The etch step (*O)2SiF2 + H2O(g) → (*O)SiF2(OH) + *OH (H2O breaking the Si-O back bond; once the site has reacted with 1 HF) on amorphous SiO$_{2}$ surface with 1.4 free OH/nm² (at the silicon atom that originally has 1.58 and 1.58 Å Si-F bonds and 1.59 and 1.61 Å Si-O bonds, losing the 1.61 Å bond, 1.45 nm² per cell) was studied in HSE06-D3(BJ)//r²SCAN+rVV10 (remark: r2SCAN+rVV10 missed its lab check on barriers; one patch of a glass that a learned potential made; one site of one small amorphous model; the surface is metastable, as it has a lower form), where its activation barrier (from the adsorbed state) equals 1.25 eV, its transition-state energy (relative to the separated reactants) equals 0.84 eV, its reverse barrier equals 1.65 eV and its overall barrier (largest rise from any state to a later one) equals 1.25 eV. The etch step (*Si)(*SiH)SiF2 + HF(g) + H2O(g) → (*SiH)SiF3 + *SiH + H2O(g) (HF breaking the Si-Si back bond, with H2O as the proton's relay; once the site has reacted with 1 HF) on Si(110), with one H on each top Si atom (1.25 nm² cell) was studied in RPBE//r²SCAN+rVV10 (remark: r2SCAN+rVV10 missed its lab check on barriers), where its activation barrier (from the adsorbed state) equals 1.09 eV and its transition-state energy (relative to the separated reactants) equals 0.70 eV. Within rev-vdW-DF2//r²SCAN+rVV10, the reaction AsH2* → AsH* + H* (decomposition of an adsorbed fragment; the group's H moves to a surface Ge atom that is bonded to its site, and its As atom bonds to a surface Ge atom that is bonded to its site) at neighbouring atoms of two dimers in one row (Ge-AsH2 and Ge-H) on (001)-(2×1) surface of Ge, clean away from the reaction site (surface cell area 2.56 nm²) (remark: r2SCAN+rVV10 missed its lab check on barriers) is found to have an activation barrier of 0.49 eV and a reverse barrier of 0.66 eV.